TiGeO4 (space group Pmn21), (100) surface, 7.3 Å film
functional: PBEsol
mean distance to the closest neighbouring atom: 1.812 angstrom
height difference between the highest and lowest nuclei in the film: 6.215 angstrom
minimum interatomic distance: 1.761 angstrom

CoPd (space group R-3m, #166), (10-10)-oriented surface, t_film = 3.8 Å
functional: PBEsol
mean distance to the closest neighbouring atom: 2.449 angstrom
height difference between the highest and lowest nuclei in the film: 2.824 angstrom
minimum interatomic distance: 2.306 angstrom